Calculated properties

1. nickel germanide NiGe (space group F-43m): GGA-PBEsol calculated density 6.052 g/cm^3, mean NN distance 2.270 Å, lattice parameter a 5.243 Å, d_min(Ni–any atom) 2.270 Å
2. Bi2RuFeO6 (space group R3), +0.8% uniaxial strain along [0001]: GGA-PBEsol (remark: doubtful) mean atomic volume 12.2 Å^3/atom
3. bismuth chromium nickel oxide Bi2CrNiO6 (space group P4mm): GGA-PBEsol calculated density 8.654 g/cm^3, mean NN distance 1.975 Å, lattice parameter a 3.734 Å, c 8.595 Å, mean Ni-site bond distance (CN = 6) 2.043 Å
4. lead titanium niobium oxide Pb2TiNbO6 (space group P4/mmm), +4.5% shear strain between [100] and [001]: GGA-PBEsol near-Fermi-level density of states (DOS, window half-width ≈ 0.2 eV) 0.240 states/eV per atom
5. magnesium cadmium zinc oxide Mg2CdZn2O5 (space group R3m): GGA-PBE formation energy from the elements -1.80 eV per atom
6. TiMg2GeO6 (space group R3), +3.6% biaxial strain in the (0001) plane: RPBE (remark: doubtful) average electron effective mass 1.16 m₀
7. HfMoN2 (space group P4/mmm), on the lattice of HfZrN2: SevenNet-0 (machine-learned potential) lowest q = 0 optical phonon frequency ν_opt (minus sign if imaginary) -240.7 cm^-1
8. AlGa2PAs2 (space group I-4m2): r²SCAN+D3(BJ) harmonic average of the effective mass of holes over crystal directions 0.210 m₀
9. hexagonal La2O3, -2.4% biaxial strain in the (0001) plane, other dimensions held: GGA-PBEsol mean NN distance 2.375 Å, distance from lanthanum to the closest atom in its first coordination shell 2.306 Å, d_max from La to its first coordination shell 2.649 Å
10. Al3As2PO12 (space group C2), +1.6% uniaxial strain along [001]: GLLB-SC average electron effective mass 0.75 m₀
11. intermetallic VMn2Sn (space group Fm-3m): SevenNet-0 (machine-learned potential) arithmetic mean of the Voigt and Reuss shear moduli 60.87 GPa, E_VRH 164.4 GPa, second-order elastic constant C11 242.5 GPa, second-order elastic constant C12 153.1 GPa, second-order elastic constant C44 74.88 GPa, polycrystalline Poisson's ratio ν (Hill average) 0.350
12. cubic BAs (space group F-43m), +1% biaxial strain in the (001) plane: GGA-PBE lowest q = 0 optical phonon frequency ν_opt (minus sign if imaginary) 667.9 cm^-1, relative permittivity εr (electronic contribution, averaged over directions) 9.940